DFT results

At the r2SCAN level, ordered Sn$_{0.75}$Ge$_{0.25}$O$_2$ (P2/m) shows a ΔH$_f$ of -1.82 eV per atom.
At the r²SCAN+rVV10 level, NbNi2Te3 (P21/m) shows a ΔH$_f$ of -0.42 eV per atom.
According to PBEsol, Cu$_{14}$Ni$_2$Te$_{15}$ (Pm) has a ΔH$_f$ of 0.01 eV per atom.
At the r2SCAN level, Pd$_3$Cu$_2$S (P4$_1$32) shows a ΔH$_f$ of -0.07 eV per atom.
At the r2SCAN level, Y3AlO6 (Cmc21) shows a ΔH$_f$ of -3.75 eV per atom.
At the r2SCAN level, Cu$_2$SnSeS$_2$ (Cmc2$_1$) shows a ΔH$_f$ of -0.39 eV per atom.
At the r2SCAN level, ZnO (Cmmm) shows a ΔH$_f$ of -1.52 eV per atom. In the lab, ZnO (wurtzite, P63mc) shows a formation enthalpy of -350 kJ/mol (300 K).
According to r²SCAN+rVV10, Ga$_2$GeTe$_4$ (R$\bar{3}$m) has a ΔH$_f$ of -0.23 eV per atom.